First-principles data

According to r2SCAN+rVV10, rhombohedral KHoS2(0001) with a triclinic Bi4O7(010) overlayer has a work per unit area to separate the interface into two free surfaces of 1.50 J/m2, a closest atomic contact across the interface of 2.66 Å and an interfacial dipole energy of 2.33 eV.
According to r2SCAN, antiperovskite AlTi3C has a heat of formation of -0.67 eV/atom.
At the HSE06 with spin–orbit coupling level, the junction between MgTe and CdTe on MgTe(110) shows a conduction band discontinuity ΔEc (positive if higher in CdTe) of -0.971 eV, a valence band discontinuity ΔEv (positive if higher in MgTe) of -0.775 eV, a calculated Eg(MgTe) of 3.01 eV and a calculated Eg(CdTe) of 1.26 eV.
At the r2SCAN+rVV10 level, orthorhombic CaNb2O4(011) with an orthorhombic NiSi(011) overlayer (remark: this method failed a lab check: work of separation) shows a work per unit area to separate the interface into two free surfaces of 2.81 J/m2.
At the r2SCAN+rVV10 with HSE06 band edges level, trigonal Ho2O2Se(0001) on top of trigonal SnSe2(0001) (remark: 4f levels left out) shows a valence band discontinuity ΔEv (positive if higher in Ho2O2Se) of 1.10 eV and a conduction band discontinuity ΔEc (positive if higher in Ho2O2Se) of 2.79 eV.
At the r2SCAN+rVV10 level, tetragonal Cu2CdSnS4(001) with a tetragonal YSi2(001) overlayer shows a closest atomic contact across the interface of 2.34 Å and an interfacial dipole energy of -0.101 eV.
According to dielectric-dependent PBE0, amorphous Ba0.7La0.3O1.15 on 4H-SiC (remark: a learned potential made the glass) has a calculated electronic band gap of the insulating layer of 4.19 eV.
At the HSE06 with r2SCAN's spin-orbit shift level, the BN/PtTeS vdW heterojunction shows a calculated Eg(PtTeS) of 1.23 eV and a calculated Eg(BN) of 5.65 eV.